Calculated properties

Q: What does DFT (PBE) give for PrMgZn2 (space group #225)?
A: The K_0 is 56 GPa.